Simulation summary

Sc15Zr21B4C36 (P4mm), (001) surface
functional: DFT-r2SCAN
surface energy γ: 1.6 J m⁻²

orthorhombic Fe₂CoSn (Cmcm, no. 63)
functional: DFT-r2SCAN
net magnetic moment μ: 1.8 μB/atom

Ba2(PO4)Br (Pbcm)
functional: G₀W₀@r2SCAN
calculated electronic energy gap Eg in the G0W0 approximation: 7.12 eV

Hf32CuC28S8 (P3m1)
functional: DFT-r2SCAN
net magnetic moment μ: 0.0 μB/atom

cubic perovskite strontium titanium oxide
functional: DFT-HSE06
calculated smallest direct gap: 3.71 eV
bandgap calculated with spin–orbit coupling (SOC): 3.32 eV
experiment: smallest direct gap 3.74 eV (photoelectrolysis quantum efficiency), band gap 3.2 eV (298 K)

tetragonal TaNb (P4₂/mmc, no. 131)
functional: DFT-r2SCAN
volume: 19 Å^3/atom

Zn5S3F4 (C2221)
functional: r2SCAN+rVV10
elastic shear modulus: 32 GPa
Young's modulus E: 86 GPa

triclinic Al₃₁Sn₂Sb₁₅As₁₆ (P1, no. 1)
functional: HSEsol
net magnetic moment μ: 0.0 μB/atom